Computed values

r²SCAN+rVV10 gives a C atom (in a molecule with no bond to the surface; bonded to 3 H and C; one of 2 alike) of intact adsorbed Hf(MeCp)2Me(OMe) on OH-terminated amorphous SiO$_2$ (4.1 OH nm⁻²) (0.69 nm⁻² coverage) (remark: one small patch, and a learned potential made the glass; the surface is metastable, as it has a lower form) a r(C-H) of 1.09 angstrom, a bond distance R(C–C) of 1.49 angstrom and a height above the topmost non-hydrogen atom of the adsorbate-free surface of 2.2 angstrom.